Computed values

Task: estimate the GLLB-SC result for tetragonal AlBN$_{2}$ (P-4m2) (+1.5% biaxial strain in the (110) plane).
Answer: average electron effective mass 0.45 m_e

Q: What does r2SCAN give for Ruddlesden-Popper dibarium stannate (-1% uniaxial strain along [110])?
A: The average electron effective mass is 0.39 m_e.

Q: What does optB88-vdW give for Y2Zr2S7 (C2/m) (remark: doubtful)?
A: The average electron effective mass is 1.54 m_e.

Q: What does HSE06 give for rhombohedral Mg$_{2}$LaTaO$_{6}$ (R-3) (+2% uniaxial strain along [11-20])?
A: The average electron effective mass is 0.91 m_e.

Task: estimate the PBEsol+D3 result for C28H12F4N4O2S2 (P-1) (at 4 GPa) (remark: doubtful).
Answer: average electron effective mass 1.38 m_e

Q: What does PBEsol give for monoclinic Ti$_{2}$P$_{2}$O$_{9}$ (P2$_{1}$/c) (+0.8% uniaxial strain along [010]) (remark: doubtful)?
A: The average electron effective mass is 4.55 m_e.

Task: estimate the GLLB-SC result for CaSn2Te3 (P-3m1).
Answer: average electron effective mass 0.20 m_e

Task: estimate the mTASK result for Cs2InBiI6 (R3).
Answer: average electron effective mass 0.16 m_e

Q: What does rSCAN give for orthorhombic PbMgLa$_{2}$O$_{5}$ (Immm)?
A: The average electron effective mass is 0.47 m_e.

Q: What does PBEsol give for rhombohedral Sc$_{3}$Y$_{2}$Ga$_{2}$N$_{7}$ (R3m) (at 6 GPa) (remark: doubtful: the gap is so narrow that the bands may be inverted)?
A: The average electron effective mass is 0.32 m_e.

Task: estimate the AK13 result for triclinic C$_{32}$H$_{22}$CuN$_{8}$O$_{4}$S$_{4}$ (P1) (at 2 GPa) (remark: doubtful).
Answer: average electron effective mass 3.37 m_e

Task: estimate the r²SCAN+rVV10 result for orthorhombic C$_{2}$N$_{2}$Te$_{3}$ (Pnma).
Answer: average electron effective mass 0.63 m_e